## β-silicon nitride, vanadium on the silicon site, charge -2, spin 3/2, about Cs symmetry, nucleus: V with 4 N at 1.98 to 2.00 Å, part of the defect and with the most spin
PBEsol on HSE06 geometries results
remark: transition-metal guests' couplings missed their lab check; the orbital term is left out, and may be large
Fermi contact contribution to the ⁵¹V hyperfine coupling: -76.0 MHz
vanadium-51 axial hyperfine parameter b (with A∥ = a + 2b): -18.8 MHz